HSE06-D3(BJ)//r2SCAN+rVV10 run on a-Si3N4 surface at coverages of 4.3 nm⁻² for NH2 and 4.3 nm⁻² for NH, etch step (*N)SiF3 + HF(g) + H2O(g) → *NH + H2O(g) + SiF4(g) (HF breaking the last Si-N back bond, with H2O as the proton's relay; once the site has reacted with 2 HF; the site also has a dative bond to *NH2), 1.16 nm² surface cell, reaction at Si breaking its 1.72 Å bond, initial-state bond distances 1.61, 1.61, 1.63 Å (F) and 1.72, 2.15 Å (N) (remark: not checked against measurements; its edge-sharing tetrahedra may be unusually reactive; one patch of a glass that a learned potential made; one site of one small amorphous model; the surface is metastable, as it has a lower form) finished: relative energy of the separated products (separated reactants = 0) = -0.34 eV, E(adsorbed products) − E(separated reactants) = -1.72 eV, desorption energy E_des of both gas-phase products = 1.39 eV
RPBE//rev-vdW-DF2 run on the reaction CH3OH* → CH3* + OH* on Mo/N-terminated β-Mo2N(001) (remark: not checked against measurements) finished: ΔE of reaction with adsorbates at infinite separation = -0.76 eV
RPBE//rev-vdW-DF2 run on reaction Ta(N(CH3)2)3N* + H* → Ta(N(CH3)2)2N* + HN(CH3)2* on N-terminated ε-TaN(10-11) (remark: this method puts whole depositions too far uphill) finished: ΔE of reaction with adsorbates at infinite separation = -0.33 eV
r2SCAN+rVV10//rev-vdW-DF2 run on dissociation of adsorbed CH2CH into adsorbed C2H2 and H on Mo(321) (remark: not checked against measurements) finished: ΔE of reaction with adsorbates at infinite separation = -1.03 eV
rev-vdW-DF2//r2SCAN+rVV10 run on pristine Ru(0001), reaction Hf(OtBu)4 → C16H35HfO4* + H* (by C-H scission; Hf(OtBu)4 = tetrakis(tert-butoxo)hafnium) at a full inhibitor layer of trimethoxy(propyl)silane (bound by Si(nPr)(OMe)3 → SiC6H15O3* + ½ H2; 1.9 per nm²), A = 1.57 nm² per cell (remark: not checked against measurements; the inhibitors move aside, over an unknown barrier) finished: adsorbed-product state energy with respect to the isolated reactants = 0.15 eV
rev-vdW-DF2//r2SCAN+rVV10 run on amorphous SiO2 with 4.1 OH/nm², reaction [C4H7O2]* + Ru(EtCp)2 → EtCp* + [C4H7O2]Ru(EtCp) (Ru(EtCp)2 = bis(ethylcyclopentadienyl)ruthenium) at a full inhibitor layer of butanoic acid (bound by nPrCOOH + OH* → C4H7O2* + H2O; 3.4 per nm²), A = 1.45 nm² per cell (remark: not checked against measurements; one patch of a glass that a learned potential made; the separated products may be too high; the slab has a lower form) finished: overall energy change of reaction from isolated reactants to isolated products = 3.06 eV
rev-vdW-DF2//r2SCAN+rVV10 run on pristine W(110), reaction MoO2Cl2 → MoO2Cl* + Cl* at a full inhibitor layer of pyridine (bound by pyridine → C5H4N* + ½ H2; 4.7 per nm²), A = 1.48 nm² per cell (remark: not checked against measurements; other bonds change too; the inhibitors move aside, over an unknown barrier) finished: adsorbed-product state energy with respect to the isolated reactants = -1.70 eV
RPBE//rev-vdW-DF2 run on dissociation of adsorbed CH2N into adsorbed HCN and H on the Al/Ir-terminated IrAl(110) surface (remark: not checked against measurements) finished: ΔE of reaction with adsorbates at infinite separation = 0.29 eV